{"compound": "Zr8SnGe3", "space_group": "I4mm", "method": "DFT (LDA)", "remark": "doubtful: it includes the strain energy of another functional's geometry", "energy relative to the composition-weighted average of Zr2Ge and Zr2Sn in their P4/nmm forms [meV/atom]": 17.41}
{"compound": "Zr8Sn3Ge", "space_group": "I4mm", "method": "DFT (LDA)", "remark": "doubtful: it includes the strain energy of another functional's geometry", "energy relative to the composition-weighted average of Zr2Ge and Zr2Sn in their P4/nmm forms [meV/atom]": 15.44}